Computed values

formula; system; method; shortest Si-C bond length [Å]; longest Si-C bond length [Å]; shortest C-H bond length [Å]; longest C-H bond length [Å]
gaseous CH2SiMe3⁻; singlet, anion of: trimethylsilylmethyl radical; ωB97X-D3(BJ); 1.773; 1.929; 1.101; 1.107